- In3O (P-3m1, no. 164): linear response in r²SCAN electron-phonon coupling constant 0.83